LAK on r²SCAN geometries gives a Zn atom (neighbours O at 1.89, 2.08, 2.10 and 2.13 Å; nearest metal Zn at 3.02 Å; 4.87 Å from the defect) at an O vacancy (charge +1; the missing O was bonded to 2 In and 1 Zn; nearest metals In at 2.0 Å, In at 2.5 Å, Zn at 2.7 Å, Ga at 3.3 Å and In at 3.6 Å) in amorphous InGaZnO4 with a low mass density of 4.75 g cm⁻³ (remark: not checked against measurements; a learned potential made the glass; the isotropic part lacks core polarization; this form is never the stable one in HSE06) a ⁶⁷Zn isotropic hf coupling of 11.7 MHz, a smallest-magnitude principal component of the zinc-67 hyperfine interaction of 11.1 MHz, a ⁶⁷Zn hyperfine coupling Ayy (intermediate-magnitude principal value) of 11.2 MHz and a largest-magnitude principal value of the ⁶⁷Zn hyperfine tensor of 12.8 MHz.

DFT-HSE06 gives carbon at the oxygen position in α-quartz silica in P3221 (in its lowest form at each charge) (remark: not checked against measurements) a dΔE_f/dε for (001) in-plane biaxial strain (positive in tension), q = -2, εF = 0 at the VBM of -10 meV/%, a rate of change of the formation energy with uniaxial-stress tensile strain along [100], q = -2, Fermi energy at the valence band edge, lowest value over orientations of -28 meV/% and a maximum strain derivative of the defect formation energy over orientations, uniaxial tension along [100], charge state -2, Fermi level at the VBM of 14 meV/%.